Computed values

| Crystal | Case | Functional | Remark | Result |
|---|---|---|---|---|
| polar orthorhombic ZrO2 with Ti substituting for 6.25% of the cations | (001) film with ε_xx = ε_yy = 0% in the film plane, one quasirandom Zr30Ti2O64 supercell, monodomain, index 1 for the long axis, index 3 for the polarization direction relative to fluorite | LDA | not checked against measurements | elastic constant C11 381 GPa; elastic constant C22 386 GPa; elastic constant C33 369 GPa; elastic constant C23 127 GPa; elastic constant C13 115 GPa; elastic constant C12 152 GPa |
| w-AlN:Sc with Sc at 27.1% of cation sites | (0001) film, +1% biaxial strain, one Al35Sc13N48 SQS, single-domain | LDA | not checked against measurements | elastic constant C11 314 GPa; elastic constant C12 149 GPa; elastic constant C13 137 GPa; elastic constant C33 194 GPa; elastic constant C44 109 GPa |